M-phase (P21/c) Hf₀.₅Zr₀.₅O₂ (100) film with 6 layers of metal ions and vacuum on both sides, hafnium planes alternating with zirconium planes, each surface having 1 oxygen atom(s) per 27 Å² cell replaced with 2 chlorine atoms apiece
functional: HSE06 on r2SCAN+rVV10 geometries
remark: not checked against measurements; the k-mesh can miss a band edge
mean ionization potential (IP) of the top and bottom surfaces: 8.67 eV
depth of the conduction band minimum below the vacuum level, averaged over both faces: 4.36 eV
theoretical bandgap (counting any surface states): 4.31 eV

hexagonal GeO₂, hydrogen in an interstitial position, charge 0, spin 1/2, about C1 symmetry, nucleus: O with 1 H at 0.98 Å and 1 Ge at 1.78 Å, 2.24 Å from the atom with the most spin
functional: PBEsol on HSE06 geometries
remark: this charge is never the stable one
¹⁷O A_iso: -195 MHz
¹⁷O anisotropic hfi parameter (A∥ − a)/2: -11.3 MHz
electric quadrupole interaction constant eQV_zz/h of O-17: 7.20 MHz
atomic spin population (Voronoi partitioning): 0.099 electrons

H-adsorbed Ni(100) (θ = 16.7 H/nm², initially adsorbate-free surface), reaction 1/2 H2(g) → H(surface), 0.96 nm² surface cell
functional: rev-vdW-DF2//r2SCAN+rVV10
remark: r2SCAN+rVV10 missed its lab check; its electronic state is in doubt
integral reaction energy at this coverage, averaged from zero coverage: -0.53 eV
mean energy of reaction for raising the coverage from 12.5 per nm² to this value: -0.54 eV

freestanding HfO₂ membrane with (111) faces and 5 cation layers, derived from the polar oIII polymorph (Pca2_1), polar c axis, 1×2 supercell, 3 F⁻ adsorbed on the positive surface and as many O replaced by F on the negative surface per 90 Å² cell
functional: LDA on r2SCAN+rVV10 geometries
remark: not checked against measurements; includes the effect of the field from its faces' net charge
slab excess energy over the bulk crystal and isolated HF and H₂O at 0 K, divided by the combined area of both faces: 0.834 J/m^2
E_form referenced to monoclinic P21/c bulk and free molecular HF and H₂O at 0 K: 282.4 meV per cation
reaction energy per pair of surface charges added to the bare film, consuming HF and releasing H₂O (negative = favorable): -3.120 eV